{"formula": "α-cristobalite SiO₂(101) with a trimethylsiloxy grafting density of 2.4 nm⁻² and 2.4 OH groups per nm²", "case": "band of the antisymmetric Si-O stretch of O bonded to two Si (the higher in wavenumber of 2 such; one mode per cell), computational cell 1.6 nm² in area", "xc": "rev-vdW-DF2", "remark": "such values missed their lab check in r2SCAN+rVV10; one of several forms of this termination", "harmonic frequency ω [1/cm]": 1089}
{"formula": "clean (2 × 1) Si(001) surface", "case": "band of the Si-P stretch of PH2 bonded to Si (mixed with the motion of the slab's own bonds; one mode per cell) at the reacting site after the step PH3(g) → PH2* + H* (at the two atoms of one dimer (bare Si and bare Ge)), computational cell 2.4 nm² in area", "xc": "PBEsol", "remark": "the product may have lower forms", "harmonic frequency ω [1/cm]": 453}